With r2SCAN, we obtain for silver substituting for molybdenum in β-Mn-type Al2Mo3C (on 1 of 12 sublattice sites) a unit-cell edge length a of 6.882 angstrom, a ⟨d⟩ from the doped site to its 2 NNs of 2.374 angstrom and a relative change in mean atomic volume of 1.075 %.
With r2SCAN, we obtain for PdIr2Si2 [P4/mbm] a unit-cell edge length a of 7.018 angstrom, a lattice parameter c of 2.776 angstrom, a calculated density of 13.29 g/cm^3, an average nearest-neighbour interatomic distance of 2.496 angstrom and a minimum nearest-neighbour distance of 2.454 angstrom.
With r2SCAN, we obtain for niobium substituting for tin in magnesium tin nitride [I-42d] (on 1 of 8 sublattice sites) a unit-cell edge length a of 4.834 angstrom, a lattice parameter c of 9.581 angstrom, a ⟨d⟩ from the doped site to its 4 NNs of 1.962 angstrom and a relative change in mean atomic volume of 0.403 %.
With PBEsol, we obtain for antimony substituting for germanium (site 3 of 4) in Ge4C [R-3m] (on 1 of 24 sublattice sites) a unit-cell edge length a of 3.746 angstrom, a lattice parameter c of 45.99 angstrom, a ⟨d⟩ from the doped site to its 4 NNs of 2.560 angstrom and a relative change in mean atomic volume of 1.590 %.
With r2SCAN, we obtain for cobalt substituting for tin in rock-salt tin telluride (on 1 of 16 sublattice sites) (remark: doubtful: the cells may differ in a second way, such as a distortion that only some of them made, so their differences needn't come from the stated change) a unit-cell edge length a of 6.381 angstrom, a ⟨d⟩ from the doped site to its 6 NNs of 3.142 angstrom and a relative change in mean atomic volume of 0.454 %.
Calculations on Si substituting for P in CsTaP2O8 [C2/m] (1 in 6) with HSE06 yield a unit-cell edge length a of 8.928 angstrom, a b lattice parameter of 5.273 angstrom, a lattice parameter c of 8.956 angstrom, a ⟨d⟩ from the doped site to its 4 NNs of 1.620 angstrom and a relative change in mean atomic volume of 0.616 %.
With PBEsol, we obtain for lead substituting for scandium in ordered Sc0.25Ga0.5Al0.25N [Pm] (on 1 of 4 sublattice sites) a unit-cell edge length a of 5.268 angstrom, a b lattice parameter of 3.234 angstrom, a lattice parameter c of 5.659 angstrom, a ⟨d⟩ from the doped site to its 4 NNs of 2.264 angstrom and a relative change in mean atomic volume of 1.976 %.
Calculations on GaPdRhBa2 [P4/nmm] with r2SCAN yield a unit-cell edge length a of 4.493 angstrom and a lattice parameter c of 14.86 angstrom.
Calculations on titanium substituting for gallium in wurtzite gallium nitride (on 1 of 24 sublattice sites) with r2SCAN yield a unit-cell edge length a of 3.192 angstrom and a lattice parameter c of 5.189 angstrom.
With r2SCAN, we obtain for phosphorus substituting for sulfur (next to 4 Cd) in ordered Cd0.75Hg0.25S [P-4m2] (on 1 of 16 sublattice sites) a unit-cell edge length a of 4.138 angstrom, a lattice parameter c of 11.93 angstrom, a ⟨d⟩ from the doped site to its 4 NNs of 2.510 angstrom and a relative change in mean atomic volume of -0.039 %.
Calculations on a sheet of Sb4Se3Te3 with r2SCAN yield a unit-cell edge length a of 4.168 angstrom, a b lattice parameter of 7.217 angstrom and a vertical height h between the lowest and highest atoms of 7.141 angstrom.
With r2SCAN, we obtain for FeSc2Si2 [C2/m] a unit-cell edge length a of 9.840 angstrom, a b lattice parameter of 3.973 angstrom, a lattice parameter c of 9.389 angstrom, a calculated density of 4.165 g/cm^3, an average nearest-neighbour interatomic distance of 2.460 angstrom and an angle between the a and c axes of the conventional cell of 118.7 °.
With HSE06, we obtain for Al6P3AsSb2 [P3m1] a unit-cell edge length a of 4.042 angstrom and a lattice parameter c of 20.02 angstrom.
With PBEsol, we obtain for arsenic substituting for zinc in zinc metasilicate [Ibam] (on 1 of 8 sublattice sites) a unit-cell edge length a of 9.431 angstrom, a b lattice parameter of 10.52 angstrom, a lattice parameter c of 5.430 angstrom, a ⟨d⟩ from the doped site to its 4 NNs of 2.159 angstrom and a relative change in mean atomic volume of -4.066 %.
With r2SCAN, we obtain for Ni4Co4Fe [I4/mmm] a unit-cell edge length a of 7.390 angstrom and a lattice parameter c of 3.542 angstrom.
Calculations on boron substituting for carbon (site 2 of 4) in ordered Si1.5Sn0.5C [P3m1] (on 1 of 12 sublattice sites) with r2SCAN yield a unit-cell edge length a of 3.469 angstrom, a lattice parameter c of 17.62 angstrom, a ⟨d⟩ from the doped site to its 4 NNs of 2.141 angstrom and a relative change in mean atomic volume of 0.276 %.
With r2SCAN, we obtain for Al8PbTi23O4 [P4mm] a unit-cell edge length a of 8.160 angstrom and a lattice parameter c of 8.286 angstrom.
With r2SCAN, we obtain for tungsten substituting for silicon in ditantalum silicide [I4/mcm] (on 1 of 8 sublattice sites) a unit-cell edge length a of 6.217 angstrom, a lattice parameter c of 5.080 angstrom, a ⟨d⟩ from the doped site to its 10 NNs of 2.654 angstrom and a relative change in mean atomic volume of 2.209 %.
Calculations on zinc substituting for copper in CuNi2Ru [Cm] (on 1 of 9 sublattice sites) with r2SCAN yield a unit-cell edge length a of 4.445 angstrom, a b lattice parameter of 2.566 angstrom, a lattice parameter c of 8.408 angstrom, a ⟨d⟩ from the doped site to its 12 NNs of 2.585 angstrom and a relative change in mean atomic volume of 0.325 %.
Calculations on mercury tetraborate [Pmn21] with r2SCAN yield a unit-cell edge length a of 10.68 angstrom, a b lattice parameter of 4.390 angstrom and a lattice parameter c of 4.194 angstrom.
Calculations on Fe2VNb [P4/mmm] with r2SCAN (remark: doubtful) yield a unit-cell edge length a of 2.963 angstrom and a lattice parameter c of 6.232 angstrom.
Calculations on AlLu2LaO6 [Pmn21] with HSE06 yield a unit-cell edge length a of 8.620 angstrom, a b lattice parameter of 5.569 angstrom, a lattice parameter c of 5.550 angstrom, a calculated density of 7.628 g/cm^3, an average nearest-neighbour interatomic distance of 1.977 angstrom and a minimum nearest-neighbour distance of 1.803 angstrom.
With r2SCAN, we obtain for Nb substituting for In in chalcopyrite AgInS2 [I-42d] (1 in 10) a unit-cell edge length a of 5.878 angstrom, a lattice parameter c of 11.36 angstrom, a ⟨d⟩ from the doped site to its 4 NNs of 2.406 angstrom and a relative change in mean atomic volume of -0.350 %.
With r2SCAN, we obtain for Cu5AuPt2 [I4/mmm] a unit-cell edge length a of 5.475 angstrom and a lattice parameter c of 7.098 angstrom.